| Formula | Symmetry | Method | Volume [Å³ per atom] |
|---|---|---|---|
| Rb3TlCe3S8 | R-3m | r2SCAN+rVV10 | 30 |